First-principles data

monoclinic Si2SeO3 (space group C2, #5)
functional: TM
remark: doubtful: the cell and its end members may not have kept one structure
mixing energy relative to SiO2 and SiSe2 in the I-42d structure: 80.56 meV/atom